{"formula": "S grain-boundary diffusion in fcc Ag along the Σ5 (210)[001] symmetric tilt boundary", "xc": "PBEsol", "remark": "the same calculation in r2SCAN missed its lab check; may depend on the cell's width", "S–V pair migration energy along [001] (Ag sites) [eV]": 0.62, "S–V pair migration energy along [1-20] (Ag sites) [eV]": 0.77, "activation energy for migration of the S interstitial or interstitialcy along [001] [eV]": 0.61}